Simulation summary

| Crystal | System | Method | Remark | Result |
|---|---|---|---|---|
| EtSH adsorbed on α-quartz SiO2(0001) with 9.7 geminal silanols per nm² | coverage 0.70 per nm², intact | r2SCAN+rVV10 | - | net charge of the adsorbed species by Bader partitioning 0.07 e; vacuum level shift ΔE_vac due to adsorption -0.47 eV |
| adsorbed CHC on Ru(0001) with preadsorbed I at 5.9 atoms/nm² | periodic surface cell of 1.02 square nanometres | rev-vdW-DF2 | - | net charge of the adsorbed species by Bader analysis -0.72 e; adsorbate-induced work function change 0.13 eV; highest harmonic vibrational frequency of the adsorbate 3044 cm⁻¹ |
| NbH3 adsorbed on the (10-12) facet of NbSi2 with Si as the terminating layer | - | rev-vdW-DF2 | the surface itself rearranges | net charge of the adsorbed species by Bader analysis -0.34 e; work function change upon adsorption at one adsorbate per 1.53 nm² -0.28 eV; highest harmonic vibrational frequency of the adsorbate 1293 cm⁻¹ |
| Al(CH3)2 adsorbed on the (110) facet of Al3Ti with Al as the terminating layer | - | rev-vdW-DF2 | some starts fell apart, so it may be short-lived | net charge of the adsorbed species by Bader analysis -0.08 e; work function change upon adsorption at one adsorbate per 1.4 nm² 0.11 eV; highest harmonic vibrational frequency of the adsorbate 2995 cm⁻¹ |
| CC(C)O_ads on molybdenum (111) | - | rev-vdW-DF2 | - | net charge of the adsorbed species by Bader analysis -2.41 e; work function change upon adsorption at one adsorbate per 1.2 nm² 0.14 eV; highest harmonic vibrational frequency of the adsorbate 1292 cm⁻¹ |
| SiPh(OMe)3 adsorbed on amorphous Si3N4 with 4.3 NH2 and 4.3 NH per nm² | undissociated, 0.43 molecules/nm² | r2SCAN+rVV10 | one small patch, and a learned potential made the glass; the surface is metastable, as it has a lower form | net charge of the adsorbed species by Bader partitioning 0.00 e; vacuum level shift ΔE_vac due to adsorption -0.16 eV |
| N(CH3)2(ads) on TiSi2(111) (C54 phase, Si termination) with a precoverage of 8.8 Si/nm² | periodic surface cell of 1.82 square nanometres | rev-vdW-DF2 | the surface itself rearranges; the search may have missed a lower arrangement of the layer | net charge of the adsorbed species by Bader analysis -0.81 e; adsorbate-induced work function change -0.37 eV; highest harmonic vibrational frequency of the adsorbate 3022 cm⁻¹ |
| H* on Rh(111) with 9.9 pre-adsorbed Si* per nm² | periodic surface cell of 1.01 square nanometres | rev-vdW-DF2 | - | net charge of the adsorbed species by Bader analysis -0.62 e; adsorbate-induced work function change -0.10 eV; highest harmonic vibrational frequency of the adsorbate 2078 cm⁻¹ |